[HSE] PbSn5Te6 in C2/m: calculated electronic band gap = 0.4 eV